Calculations on Cs2SnGeI4Br2 (space group Pmmm, No. 47) (m/n superlattice, m = 1, n = 1) with PET-OMat-S (machine-learned potential) yield a bulk modulus B of 15 GPa. Calculations on TaNb5C6 (space group P-62m, No. 189) with SevenNet-0 (machine-learned potential) yield a bulk modulus B of 299 GPa. With DFT (PBEsol), we obtain for GaSb (gallium(III) antimonide) a bulk modulus B of 51 GPa. Experimentally, it has a bulk modulus of 56.3 GPa (zincblende). Calculations on LaCoNiGe2 (space group P4/nmm) (1 + 1 superlattice) with PET-OMat-S (machine-learned potential) yield a bulk modulus B of 103 GPa. Calculations on PdNiSiGe (space group Pm, No. 6) (m/n superlattice, m = 1, n = 1) with MACE-MPA-0 (machine-learned potential) yield a bulk modulus B of 137 GPa. Calculations on TiGaAl2Sb2As2 (space group Pmm2, No. 25) (m/n superlattice, m = 4, n = 4) with PET-OMat-S (machine-learned potential) yield a bulk modulus B of 54 GPa. Calculations on Ta2MoWCN (space group P2/m, No. 10) (m/n superlattice, m = 2, n = 2) with PET-MAD-S 1.6 (machine-learned potential) yield a bulk modulus B of 272 GPa. Calculations on WMoSe4 (space group P-6m2, No. 187) with GFN1-xTB (tight binding) yield a bulk modulus B of 49 GPa.